DFT results

crystal & system & functional & remark & r$_{min}$(Zr–Ru) measured from the solute [Å] & net atomic charge of the Zr solute (Bader) [e] & Voronoi volume of the Zr solute [Å³] \\
\hline
Zr located at the coincidence interface formed by Ru(0001) and the Al-terminated α-Al$_{2}$O$_{3}$(0001) surface & lowest-energy site, one solute atom per 0.76 nm², 3:1 surface unit cell match, twist angle 30°, Al$_{2}$O$_{3}$ strain -1.6% and -1.6% & r2SCAN & an idealized interface, with no sites tried inside the Al2O3; a lower structure may exist; a lower, rearranged form isn't counted & 2.66 & 1.61 & 14.5 \\